Calculated properties

r2SCAN predicts that iridium-193 Mössbauer spectra of H9 Ir2 Li3 (P63/mmc) has an Ir Mössbauer ΔE_Q of -3.38 mm/s, an Ir-site V_zz of -21.9 ×10²¹ V/m² and a η_Q(Ir) of 0.00. r2SCAN predicts that gold-197 Mössbauer spectra of Au1 Ca1 Ga1 Mg1 (Cmc21) has an Au Mössbauer ΔE_Q of 2.50 mm/s, an Au-site V_zz of 23.5 ×10²¹ V/m² and a η_Q(Au) of 0.14. r2SCAN predicts that iridium-193 Mössbauer spectra of Ba1 Ge2 Ir1 Sn1 (I4mm) has an Ir Mössbauer ΔE_Q of 0.24 mm/s, an Ir-site V_zz of 1.54 ×10²¹ V/m² and a η_Q(Ir) of 0.00. r2SCAN gives iridium-193 Mössbauer spectra of As2 Ir1 Ru1 Sr1 (I-4m2) an Ir Mössbauer ΔE_Q of 1.99 mm/s, an Ir-site V_zz of 12.9 ×10²¹ V/m² and a η_Q(Ir) of 0.00. r2SCAN gives gold-197 Mössbauer spectra of Au1 Pd4 Sn1 (C2/m) an Au Mössbauer ΔE_Q of 1.38 mm/s, an Au-site V_zz of 12.6 ×10²¹ V/m² and a η_Q(Au) of 0.43. r2SCAN predicts that the 197Au Mössbauer spectrum of La6PtAu2N (P21/c) has an Au Mössbauer ΔE_Q of -1.85 mm/s, an Au-site V_zz of -15.2 ×10²¹ V/m² and a η_Q(Au) of 0.96. r2SCAN gives iridium-193 Mössbauer spectra of Fe2 Ir1 Ni1 (Cmmm) an Ir Mössbauer ΔE_Q of -1.80 mm/s, an Ir-site V_zz of -10.9 ×10²¹ V/m² and a η_Q(Ir) of 0.66. r2SCAN gives iridium-193 Mössbauer spectra of Ga3 Ir1 Y4 (Pmm2) an Ir Mössbauer ΔE_Q of 2.24 mm/s, an Ir-site V_zz of 13.5 ×10²¹ V/m² and a η_Q(Ir) of 0.68.